r2SCAN+D3(BJ)-ATM predicts that a substitutional Ge impurity at the Cu site in chalcopyrite AlCuS₂ (I4̄2d) (1 of 10 replaced) has a total spin moment ms of the cell of 0.997 Bohr magnetons and a maximum local spin moment of 0.276 Bohr magnetons.
PBEsol+D3 gives Bi substituting for Sn in Cd2SnGeP4 (I-4) (1 in 4) (remark: doubtful) a total spin moment ms of the cell of 0.086 Bohr magnetons and a maximum local spin moment of 0.013 Bohr magnetons.